Calculated properties

compound	space group	case	method	remark	result
Pb4SnSTe4	R-3m	-	PET-OMAD-S (machine-learned potential)	without LO-TO splitting	top zone-centre optical mode 182 1/cm
rhombohedral BaBi2Al2O7 (barium bismuth aluminum oxide)	R32	(0001) in-plane biaxial strain of +0.75%	r²SCAN	-	E(ε) − E(0) 0.886 meV atom⁻¹; average in-plane normal stress (+ tensile, − compressive) 1.064 GPa
Sb4Te4SeS3	P1	-	PBEsol	-	mean interatomic distance between sulfur and its 3 nearest neighbouring atoms 2.672 Å
tetragonal Al2BiInP2	I-4m2	-	PBEsol	-	bulk modulus 63 GPa